With RPBE//rev-vdW-DF2, we obtain for the reaction CH4* → CH3* + H* on N-terminated ε-TaN(10-11) an activation barrier from the adsorbed reactant of 0.40 eV and an energy of the transition state relative to the gas-phase reactant of 0.38 eV. Calculations on the reaction AlH2(acac)* → AlH2* + acac* on Al-terminated θ-CuAl2(001) (acac: acetylacetonate) with RPBE//rev-vdW-DF2 (remark: the surface itself rearranges; DFT didn't follow the whole path) yield an activation barrier from the adsorbed reactant of 0.83 eV. Calculations on the reaction Mo(CH3NCH2)(N(CH3)2)3* → Mo(N(CH3)2)3* + CH3NCH2* on Mo(111) with r²SCAN+rVV10//rev-vdW-DF2 (remark: the same calculation in rev-vdW-DF2 missed its lab check) yield an activation barrier from the adsorbed reactant of 0.07 eV. With rev-vdW-DF2, we obtain for cyclo[CH2CH2CH2CH2CH2]* + * → cyclo[CH2CH2CH2CH2CH]* + H* over Cu(111) (remark: this method missed its lab check) an activation barrier from the adsorbed reactant of 1.43 eV and an energy of the transition state relative to the gas-phase reactant of 0.98 eV. With optB88-vdW//rev-vdW-DF2, we obtain for COOH* ⟶ CO2* + H* at the Si-terminated (011) facet of RhSi (MnP structure type, lattice constants b < a < c) (remark: the same calculation in rev-vdW-DF2 missed its lab check) an activation barrier from the adsorbed reactant of 0.76 eV. Calculations on the reaction Ti(N(CH3)2)(NH3)* → Ti(N(CH3)2)(NH2)* + H* on N/Ti-terminated TiN(100) with r²SCAN+rVV10//rev-vdW-DF2 (remark: the same calculation in rev-vdW-DF2 missed its lab check; the barrier may be too low, as DFT didn't follow the whole path) yield an activation barrier from the adsorbed reactant of 0.38 eV. With optB88-vdW//rev-vdW-DF2, we obtain for SiH2Cl2* → SiH2Cl* + Cl* on the Si-terminated C54-TiSi2(111) surface (remark: the same calculation in rev-vdW-DF2 missed its lab check; only an estimate, as no saddle converged) an activation barrier from the adsorbed reactant of 0.17 eV and an energy of the transition state relative to the gas-phase reactant of -0.25 eV. Calculations on the reaction Rh(acac)(cod)* → Rh(cod)* + acac* on Rh(111) (acac: acetylacetonate, cod: 1,5-cyclooctadiene) with rev-vdW-DF2 (remark: this method missed its lab check) yield an activation barrier from the adsorbed reactant of 0.35 eV and an energy of the transition state relative to the gas-phase reactant of -2.33 eV. Calculations on SiFN(CH3)2* → SiN(CH3)2* + F* on the Si-terminated CoSi2(111) surface with optB88-vdW//rev-vdW-DF2 (remark: the same calculation in rev-vdW-DF2 missed its lab check) yield an activation barrier from the adsorbed reactant of 0.84 eV. Calculations on the reaction Al(C2H5)2(EtCp)* → Al(C2H5)2* + (EtCp)* on Al/Co-terminated CoAl(110) with rev-vdW-DF2 (remark: this method missed its lab check) yield an activation barrier from the adsorbed reactant of 0.60 eV and an energy of the transition state relative to the gas-phase reactant of -2.47 eV. Calculations on the reaction SiH3Cl* → SiH3* + Cl* on Ru/Si-terminated CsCl-type RuSi(110) with optB88-vdW//rev-vdW-DF2 (remark: the same calculation in rev-vdW-DF2 missed its lab check; the saddle has no imaginary mode on a rigid slab; it probably has a faster way to split) yield an activation barrier from the adsorbed reactant of 0.83 eV and an energy of the transition state relative to the gas-phase reactant of -0.66 eV. With optB88-vdW//rev-vdW-DF2, we obtain for the reaction CpH* → (Cp)* + H* on Sc/Si-terminated ScSi(010) (axes c < a < b) (remark: the same calculation in rev-vdW-DF2 missed its lab check) an activation barrier from the adsorbed reactant of 0.25 eV and an energy of the transition state relative to the gas-phase reactant of -1.23 eV. With rev-vdW-DF2, we obtain for the reaction Ni(iPr-dad)2* → Ni(iPr-dad)* + iPr-dad* on Ni-terminated δ-Ni2Si(100) (axes b < a < c) (iPr-dad: 1,4-diisopropyl-1,4-diazabutadiene) (remark: this method missed its lab check) an activation barrier from the adsorbed reactant of 1.00 eV and an energy of the transition state relative to the gas-phase reactant of -1.18 eV. Calculations on CH3CHCHC* → CH2CHCHC* + H* on the Al-terminated RuAl(100) surface with RPBE//rev-vdW-DF2 (remark: the barrier may be too low, as DFT didn't follow the whole path) yield an activation barrier from the adsorbed reactant of 1.34 eV. With r²SCAN+rVV10//rev-vdW-DF2, we obtain for the reaction CH2C(N)NH* → CH2C(N)N* + H* on Ni/Si-terminated NiSi(111) (remark: the same calculation in rev-vdW-DF2 missed its lab check; the surface itself rearranges) an activation barrier from the adsorbed reactant of 1.41 eV. With optB88-vdW//rev-vdW-DF2, we obtain for the reaction SiOH* → OH* + Si* on Mo/Si-terminated tetragonal MoSi2(110) (remark: the same calculation in rev-vdW-DF2 missed its lab check; the barrier may be too low, as DFT didn't follow the whole path) an activation barrier from the adsorbed reactant of 0.73 eV.